First-principles data

HSE06 on r2SCAN geometries predicts that an O atom (bonded to 3 In and 1 Zn; 3.63 Å from the defect) at interstitial H (charge +1; as a hydroxyl; nearest metals Zn at 2.6 Å, Zn at 2.6 Å, In at 2.8 Å, In at 2.9 Å and Ga at 3.2 Å) in low-density a-InGaZnO4 (ρ = 5.24 g/cm³) (remark: such values missed their lab check; a learned potential made the glass) has a quadrupole coupling C_Q of ¹⁷O of 2.64 MHz.
LAK on r2SCAN geometries gives an O atom (of a hydroxyl; neighbours Zn at 2.04 Å (which has 4 O), In at 2.21 Å (6 O), In at 2.25 Å (6 O); H at 1.008 Å; 1.01 Å from the defect) at interstitial H (charge +1; as a hydroxyl; nearest metals In at 2.3 Å, Zn at 2.5 Å, In at 2.6 Å, In at 2.6 Å and In at 2.9 Å) in amorphous indium-zinc oxide (1:1 In:Zn) (remark: such values missed their lab check; a learned potential made the glass; the sign means little, as η is near 1) a quadrupole coupling C_Q of ¹⁷O of 3.80 MHz and a field-gradient asymmetry η of 0.90.
HSE06 on r2SCAN geometries predicts that an O atom (of a hydroxyl; neighbours In at 2.18 Å (which has 6 O), In at 2.21 Å (6 O); H at 0.980 Å; 0.98 Å from the defect) at interstitial H (charge -1; as a hydroxyl; nearest metals In at 2.3 Å, Zn at 2.4 Å, In at 2.6 Å, In at 2.7 Å and In at 3.4 Å) in amorphous mixed oxide of indium, gallium and zinc in the atomic proportions 4:1:1 (remark: such values missed their lab check; a learned potential made the glass; it may ionize in a larger cell; metals trap two of the electrons, and in HSE06 such forms are almost never as stable as charge +1; includes a lasting rearrangement of the glass) has a quadrupole coupling C_Q of ¹⁷O of -5.38 MHz and a field-gradient asymmetry η of 0.78.
HSE06 on r2SCAN geometries predicts that an O atom (bonded to 1 In and 2 Ga; 2.62 Å from the defect) at interstitial H (charge -1; as a hydroxyl; nearest metals Ga at 2.5 Å, Ga at 2.5 Å, Ga at 2.5 Å, In at 2.5 Å and Ga at 3.1 Å) in amorphous indium-gallium oxide (1:1 In:Ga) (remark: such values missed their lab check; a learned potential made the glass; metals trap two of the electrons, and in HSE06 such forms are almost never as stable as charge +1; includes a lasting rearrangement of the glass) has a quadrupole coupling C_Q of ¹⁷O of 3.29 MHz.
r2SCAN with semicore states gives an O atom (bonded to 2 Ga and 2 Zn at 1.90 to 2.14 Å) in amorphous In-Ga-Zn oxide (In:Ga:Zn = 1:3:2) (defect-free, quenched sample 1) (remark: such values missed their lab check; a learned potential made the glass) a quadrupole coupling C_Q of ¹⁷O of -3.05 MHz.
LAK on r2SCAN geometries gives an O atom (bonded to 2 In and 2 Zn; 3.86 Å from the defect) at interstitial H (charge -1; as H on metal; nearest metals In at 1.8 Å, Zn at 1.8 Å, Ga at 2.8 Å, In at 2.9 Å and Zn at 3.0 Å) in amorphous mixed oxide of indium, gallium and zinc in the atomic proportions 4:2:3 (remark: such values missed their lab check; a learned potential made the glass; usually not the lowest form at this charge) a quadrupole coupling C_Q of ¹⁷O of -1.61 MHz.
LAK on r2SCAN geometries gives an O atom (bonded to 4 Ga; 3.42 Å from the defect) at interstitial H (charge -1; as a hydroxyl; nearest metals Ga at 2.4 Å, Ga at 2.7 Å, Ga at 2.8 Å, Ga at 2.9 Å and Ga at 3.1 Å) in Ga2O3 in the amorphous phase (remark: such values missed their lab check; a learned potential made the glass; metals trap two of the electrons, and in HSE06 such forms are almost never as stable as charge +1) a quadrupole coupling C_Q of ¹⁷O of -4.18 MHz.
LAK on r2SCAN geometries gives an O atom (bonded to 2 Ga and 1 Zn; 2.85 Å from the defect) at interstitial H (charge -1; as a hydroxyl; nearest metals Zn at 2.5 Å, Zn at 2.5 Å, Zn at 2.6 Å, Ga at 2.7 Å and In at 2.8 Å) in amorphous In-Ga-Zn oxide (In:Ga:Zn = 1:1:2) (remark: such values missed their lab check; a learned potential made the glass; metals trap two of the electrons, and in HSE06 such forms are almost never as stable as charge +1; includes a lasting rearrangement of the glass) a quadrupole coupling C_Q of ¹⁷O of 5.56 MHz.